Computed values

Experiment gives unstrained TaV2 (C-15, Fd-3m) a band gap of 0 eV (a metal, no gap). With HSE06, we obtain for TaV2 (I4/mmm) (on the lattice of ZrV2) a calculated band gap of 0.00 eV.
With HSE06, we obtain for NbIrAgPt (Pmmm) (on the lattice of NbIrRhPt) a calculated band gap of 0.00 eV.